Simulation summary

* RbNdSeS (space group R3m): HSE06 (remark: 4f levels left out) calculated direct gap E_g^dir 3.37 eV